Computed values

| Compound | Symmetry | Theory | Occupied Ni d-state mismatch relative to palladium [eV] |
|---|---|---|---|
| ZrNi4B | R3m | r2SCAN meta-GGA | 0.26 |
| Ni3Si | Pm-3m | r2SCAN meta-GGA | 0.29 |
| TaNiAs2 | Pnma | r2SCAN meta-GGA | 0.36 |
| Ni2Si | Pnma, #62 | r2SCAN meta-GGA | 0.28 |
| HfNi4As2 | P42/mnm | r2SCAN meta-GGA | 0.46 |
| Ni2Zn2B | C2/m, #12 | r2SCAN meta-GGA | 0.26 |
| ZrNi4Si3 | P4/mmm | r2SCAN meta-GGA | 0.40 |
| HfNiB2 | Pnma, #62 | r2SCAN meta-GGA | 0.17 |